Calculated properties

Calculations on the reaction P=O + NH3 → P(NH2)-OH of one molecule with one P=O bond in Si28B6P4O75 glass (a borophosphosilicate with Si, B and P in the atomic proportions 14:3:2) (at one 1.45 Å bond picked as typical, with the attacked P bonded to O at 1.45, O at 1.57, O at 1.57 and O at 1.60 Å, and the double bond's O to 1 P, in the product) with r2SCAN+rVV10 (remark: the glass is a bond-switching model) yield a distance from the attacked P to the double bond's O of 1.60 Å, a distance between the attacked P and the N of the molecule of 1.69 Å, a N(molecule)–H(transferred) distance of 2.16 Å and a distance from the double bond's O to the transferred H of 0.97 Å.
With r2SCAN+rVV10, we obtain for the reaction P=O + NH3 → P(NH2)-OH of one molecule with one P=O bond in P-doped silica glass (PSG, atomic P/Si = 1/8, Si32P4O74 supercell) (at one 1.46 Å bond picked as typical, with the attacked P bonded to O at 1.46, O at 1.55, O at 1.57 and O at 1.57 Å, and the double bond's O to 1 P, with the molecule beside it, before it reacts) (remark: the glass is a bond-switching model; other bonds change too) a distance from the attacked P to the double bond's O of 1.47 Å, a distance between the attacked P and the N of the molecule of 3.98 Å, a N(molecule)–H(transferred) distance of 1.02 Å and a distance from the double bond's O to the transferred H of 3.85 Å.